DFT results

Crystal & Space group & Theory & Result \\
\hline
Nb$_2$Ni$_3$Co & R$\bar{3}$m, No. 166 & r²SCAN & elastic stiffness coefficient c$_{33}$ 399.2 GPa; elastic stiffness coefficient c$_{44}$ 109.3 GPa; ν$_H$ 0.309; speed of sound (longitudinal, polycrystalline) 6.366 km/s; polycrystalline transverse sound velocity 3.344 km/s; elastic Debye temperature θ$_D$ 478.1 K \\
MnOsAl & P4/nmm, No. 129 & r²SCAN & elastic stiffness coefficient c$_{33}$ 333.0 GPa; elastic stiffness coefficient c$_{44}$ 209.6 GPa; ν$_H$ 0.262; speed of sound (longitudinal, polycrystalline) 6.151 km/s; polycrystalline transverse sound velocity 3.495 km/s; elastic Debye temperature θ$_D$ 498.1 K \\
TiTaGe & P4/nmm, No. 129 & PBEsol & elastic stiffness coefficient c$_{33}$ 342.9 GPa; elastic stiffness coefficient c$_{44}$ 63.50 GPa; ν$_H$ 0.323; speed of sound (longitudinal, polycrystalline) 5.121 km/s; polycrystalline transverse sound velocity 2.621 km/s; elastic Debye temperature θ$_D$ 348.1 K \\
SrCu2SiS4 & I-42m & PBEsol & elastic stiffness coefficient c$_{33}$ 56.02 GPa; elastic stiffness coefficient c$_{44}$ 25.99 GPa; ν$_H$ 0.351; speed of sound (longitudinal, polycrystalline) 4.857 km/s; polycrystalline transverse sound velocity 2.325 km/s; elastic Debye temperature θ$_D$ 290.9 K \\
Mg$_6$LaZr & P4/mmm, No. 123 & PBEsol & elastic stiffness coefficient c$_{33}$ 67.06 GPa; elastic stiffness coefficient c$_{44}$ 44.41 GPa; ν$_H$ 0.226; speed of sound (longitudinal, polycrystalline) 5.059 km/s; polycrystalline transverse sound velocity 3.011 km/s; elastic Debye temperature θ$_D$ 346.6 K \\
Sc$_3$Au$_2$Pt & P4/mmm, No. 123 & PBEsol & elastic stiffness coefficient c$_{33}$ 160.2 GPa; elastic stiffness coefficient c$_{44}$ 52.56 GPa; orientationally averaged unscreened plasma frequency 5.394 eV; Drude ħω_p (ab-plane component) 5.915 eV; c-axis Drude plasma frequency 4.159 eV; product of resistivity and electron mean free path, averaged over directions 9.711 10⁻¹⁶ Ω m² \\
NaAgTiF$_6$ & P312, No. 149 & HSE06 & elastic stiffness coefficient c$_{33}$ 32.68 GPa; elastic stiffness coefficient c$_{44}$ 6.19 GPa; ν$_H$ 0.352; speed of sound (longitudinal, polycrystalline) 3.245 km/s; polycrystalline transverse sound velocity 1.550 km/s; elastic Debye temperature θ$_D$ 209.0 K \\
PbSi$_7$ & R3, No. 146 & r²SCAN & elastic stiffness coefficient c$_{33}$ 142.7 GPa; elastic stiffness coefficient c$_{44}$ 62.70 GPa; ν$_H$ 0.196; speed of sound (longitudinal, polycrystalline) 6.072 km/s; polycrystalline transverse sound velocity 3.733 km/s; elastic Debye temperature θ$_D$ 451.0 K \\
CsRb$_2$PF$_6$ & R3, No. 146 & CAM-B3LYP & elastic stiffness coefficient c$_{33}$ 17.84 GPa; elastic stiffness coefficient c$_{44}$ 1.69 GPa; ν$_H$ 0.395; speed of sound (longitudinal, polycrystalline) 2.029 km/s; polycrystalline transverse sound velocity 0.846 km/s; elastic Debye temperature θ$_D$ 101.9 K \\
IrPt$_4$ & I4/m, No. 87 & PBEsol & elastic stiffness coefficient c$_{33}$ 416.7 GPa; elastic stiffness coefficient c$_{44}$ 117.8 GPa; ν$_H$ 0.351; speed of sound (longitudinal, polycrystalline) 4.506 km/s; polycrystalline transverse sound velocity 2.157 km/s; elastic Debye temperature θ$_D$ 293.9 K \\
KAg$_2$AsCl$_6$ & R$\bar{3}$, No. 148 & PBEsol & elastic stiffness coefficient c$_{33}$ 17.50 GPa; elastic stiffness coefficient c$_{44}$ 4.82 GPa; ν$_H$ 0.336; speed of sound (longitudinal, polycrystalline) 2.771 km/s; polycrystalline transverse sound velocity 1.379 km/s; elastic Debye temperature θ$_D$ 151.7 K \\
HfMoS3Te & P3m1 & rVV10 & elastic stiffness coefficient c$_{33}$ 55.79 GPa; elastic stiffness coefficient c$_{44}$ 7.47 GPa; ν$_H$ 0.363 \\